{"formula": "Mo diffusion along the (11-21)[1-100] symmetric tilt grain boundary in hcp Ru", "xc": "r²SCAN", "remark": "this method missed its lab check", "diffusion activation energy along [1-100], including any defect formation [eV]": 3.25, "diffusion activation energy along [11-2-6], including any defect formation [eV]": 3.25, "activation energy difference relative to bulk diffusion, along the easiest direction [eV]": -2.01, "segregation-corrected activation energy difference, Q_gb + E_seg − Q_bulk (easiest direction) [eV]": -2.19}